Simulation summary

We ran r²SCAN+rVV10 on bis(ethylcyclopentadienyl)ruthenium adsorbed on a full inhibitor layer of (dimethylamino)trimethylsilane (bound by SiMe3(NMe2) → SiC3H9* + C2H6N*; 0.7 per nm²) on dried a-SiO2 substrate with strained Si exposed at the surface and free OH at 1.4 groups/nm² (in-plane cell area 1.45 nm²) (remark: one patch of a glass that a learned potential made; the slab has a lower form) and found that its shortest ruthenium–hydrogen distance, from the molecule to the surface is 2.59 Å, its precursor Ru height above the top non-hydrogen atom of the undisturbed layer is -0.5 Å and its net Bader charge of the adsorbed molecule is 0.06 e.